DFT results

According to DFT (r2SCAN), NaCl-type AgF has an interband threshold energy E_ib of 1.65 eV, a fraction of incident sunlight absorbed by an opaque specimen of 86 %, a luminous transmittance of a 10 nm thick film of 80 % and a mean imaginary part of the interband dielectric function from 800 to 2500 nm of 0.04.
At the DFT (r2SCAN) level, RbYbHfF₇ (Cmcm) shows an interband threshold energy E_ib of 0.64 eV, a fraction of incident sunlight absorbed by an opaque specimen of 92 %, a luminous transmittance of a 10 nm thick film of 98 %, a bandwidth of hyperbolic dispersion of 0.17 eV and a mean imaginary part of the interband dielectric function from 800 to 2500 nm of 1.5.
At the DFT (r2SCAN) level, CaB12 (Fm-3m) shows an interband threshold energy E_ib of 0.64 eV, a fraction of incident sunlight absorbed by an opaque specimen of 59 %, a luminous transmittance of a 10 nm thick film of 40 % and a mean imaginary part of the interband dielectric function from 800 to 2500 nm of 9.0.